Calculated properties

We ran MS-PBEl on a free-standing 2D crystal of NbTi2Te6 (space group C2/m, monoclinic) (1 layer) (remark: doubtful: it includes the strain energy of another functional's geometry) and found that its energy of formation is -0.6 eV/atom.